| compound | system | functional | remark | energy change on moving the solute from a substitutional site in bulk Ru to the most stable segregation site [eV] |
|---|---|---|---|---|
| Hf at the Σ7 (21-30)[0001] symmetric tilt grain boundary in hcp Ru | one solute atom per 0.61 nm² | PBEsol | the same calculation in r2SCAN missed its lab check | -2.04 |